First-principles data

r2SCAN meta-GGA run on monoclinic LaTh3S4 (C2/m, No. 12) finished: ΔEf = -2.13 eV per atom
GW (G₀W₀@r2SCAN) run on rhombohedral La3YTi4O14 (R-3m, No. 166) finished: theoretical E_gap = 4.74 eV
r2SCAN+rVV10 run on Y3Fe2Ru4 (P-1), (011) surface finished: surface energy = 2.18 J/m²
a search for surface states (r2SCAN) run on tetragonal ZnSb2O6 (P42/mnm, No. 136) (remark: may differ on a face or cut of like energy) finished: theoretical in-gap extent of unoccupied surface states below the bulk CBM = 0.05 eV, theoretical energy by which filled surface states extend into the bandgap = 0.67 eV, theoretical total in-gap energy width of surface states = 0.72 eV
r2SCAN meta-GGA run on cubic Ti (P4132, No. 213), (2 1 1) facet finished: surface energy = 1.96 J/m² [measured: Ti (phase not stated): mean surface energy = 1.7 J/m² (high temperature, printed temperature unit doubtful)]
r2SCAN meta-GGA run on tetragonal SrInAs (P4/nmm, No. 129), hydrogen at an interstitial site (H_i) (remark: in a cell of 12 atoms) finished: binding energy (BE) of one additional H atom = -0.09 eV, ΔV on adding one H atom = 2.0 Å³
the RPA on the rivals' mixture (on r2SCAN's orbitals) run on cubic ScHf3N4 (Pm-3m, No. 221) finished: RPA energy relative to competing phases = 11 meV atom⁻¹
r2SCAN meta-GGA run on tetragonal BaMnCuAs2 (P4/nmm, No. 129), (2 0 3) facet finished: surface energy = 0.72 J/m²
r2SCAN+U+rVV10 run on monoclinic Gd2Mo3O12 (C2/c, No. 15) finished: ΔEf = -2.59 eV per atom
r2SCAN meta-GGA run on rhombohedral PaNi3 (R-3m, No. 166) finished: average formation energy E_f for a vacancy set = 1.18 eV
r2SCAN meta-GGA run on trigonal V2Fe7 (P-3m1, No. 164) finished: bulk modulus = 164 GPa
r2SCAN meta-GGA run on orthorhombic Tm5Rh2In4 (Pbam, No. 55), elements: metals finished: lowest antisite pair formation energy = 1.53 eV